Compound, Case, Method, Remark, Result
amorphous In-Ga oxide (In:Ga = 1:1), "O atom (bonded to 3 In and 1 Ga; 2.53 Å from the defect) at an O vacancy (charge +2; the missing O was bonded to 3 In and 1 Ga; nearest metals In at 2.0 Å, In at 2.1 Å, Ga at 2.3 Å, In at 2.5 Å and Ga at 3.3 Å)", HSE06 on r2SCAN geometries, such values missed their lab check; a learned potential made the glass, quadrupole coupling C_Q of ¹⁷O -2.54 MHz
Al(CH3)2 adsorbate on Al/Sc-terminated Al3Sc(111) with a preadsorbed Me-amd density of 2.5 nm⁻², "2.03 nm² cell, Me-amd: N,N'-dimethylacetamidinate", optB88-vdW//rev-vdW-DF2, the same calculation in rev-vdW-DF2 missed its lab check on clean surfaces, "formation energy (against Al(s), CH4(g) and H2(g)) 0.06 eV"
Ga2O3 with an amorphous structure, "O atom (bonded to 3 Ga; 3.43 Å from the defect) (the higher in coupling of 2 such) at interstitial H (charge -1; as H on metal; nearest metals Ga at 1.7 Å, Ga at 1.8 Å, Ga at 2.6 Å, Ga at 2.9 Å and Ga at 3.2 Å)", r2SCAN, such values missed their lab check; a learned potential made the glass; usually not the lowest form at this charge, quadrupole coupling C_Q of ¹⁷O 4.96 MHz; field-gradient asymmetry η 0.51
Pd_Si defect in the topmost plane of the Si-terminated (10-12) surface of TaSi2, -, rev-vdW-DF2, -, height of Pd above the clean surface's top atoms 0.25 Å; displacement of Pd from the lattice site 0.27 Å; distance from Pd to the nearest Si 2.68 Å; distance from Pd to the nearest Ta 2.71 Å; Bader charge of Pd -0.58 e; largest displacement of a host atom 0.08 Å
"In2O3:Ce (Ia-3, 6.25% of In sites, [Ce] = 1.9×10²¹ cm⁻³)", "neutral dopant in a periodic supercell, site coordinated by 6 O, undoped r2SCAN lattice parameters, site symmetry 2, without SOC", LAK on r2SCAN geometries, "not checked against measurements; another form is close in energy, and other methods may prefer it; dopant states pin the Fermi level, so the carrier count is an estimate", share of the conduction band edge on Ce 0.8 %; spin splitting of the conduction band edge (minority minus majority) 0.004 eV
underdense amorphous InGaZnO4 of density 4.75 g/cm³, "O atom (neighbours Ga at 1.87 Å (which has 5 O), Ga at 1.87 Å (4 O), Ga at 1.96 Å (5 O)), pristine structure from quench run 7, 1 eV line broadening, absolute energy scale set by the measured peak of ZnO", r2SCAN with a full core hole, such values missed their lab check; a learned potential made the glass, onset of the O K-edge absorption (where the cross-section reaches 0.25 Mb) 533.25 eV; centroid of the O K-edge absorption (over 528 to 548 eV) 538.76 eV; peak energy of the O K-edge absorption (1st of 2 peaks) 535.0 eV; peak energy of the O K-edge absorption (2nd of 2 peaks) 537.5 eV
amorphous Ga-Zn mixed oxide with a molar Ga-to-Zn ratio of 1:5, "O atom (neighbours Ga at 1.91 Å (which has 5 O), Zn at 1.93 Å (4 O), Zn at 2.05 Å (4 O), Zn at 2.08 Å (4 O); 2.76 Å from the defect) at interstitial H (charge -1; as H on metal; nearest metals Zn at 1.6 Å, Ga at 2.6 Å, Zn at 2.7 Å, Zn at 3.0 Å and Ga at 3.0 Å)", r2SCAN, "not checked against measurements; a learned potential made the glass; usually not the lowest form at this charge; includes a lasting rearrangement of the glass; without the cell's charged background, about 0.2 eV higher per unit of positive charge; with the core hole its sign may differ", initial-state O 1s binding-energy shift (relative to its element's mean in the defect-free film) 0.17 eV; initial-state O 1s binding-energy shift (relative to the same atom without the defect) -0.29 eV
gaseous YMeCl2, name: dichloro(methyl)yttrium, binary-encounter-Bethe (BEB) theory on G0W0 levels//ωB97X-D3(BJ), not checked against measurements, total electron-impact ionization cross section at 10 eV 0.0564 Å²; total electron-impact ionization cross section at 12 eV 0.496 Å²; total electron-impact ionization cross section at 15 eV 2.91 Å²; total electron-impact ionization cross section at 20 eV 6.66 Å²; total electron-impact ionization cross section at 30 eV 11.2 Å²; total electron-impact ionization cross section at 50 eV 14.6 Å²